Calculated properties

Compound  Symmetry  System  Functional  Remark  Principal ²⁷Al hyperfine coupling of smallest magnitude [MHz]  Aluminum-27 A-tensor principal value ranked second by magnitude [MHz]  ²⁷Al principal hyperfine constant Aii (largest in magnitude) [MHz]
wurtzite AlN  P63mc  Ca on Al's site next to Hf on Al's site, charge +1, spin 1/2, about C1 symmetry, nucleus: Al with 4 N at 1.85 to 1.90 Å, 1.9 Å from the atom with the most spin, the lower in isotropic coupling's size of 2 such  HSE06  the isotropic part lacks core polarization  -25.6  -27.5  -28.3
α-alumina  R-3c  point defect Mo_Al, charge +2, spin 1/2, about C1 symmetry, nucleus: Al with 6 O at 1.80 to 2.06 Å, 2.89 Å from the atom with the most spin  HSE06  the isotropic part lacks core polarization  18.5  18.9  22.6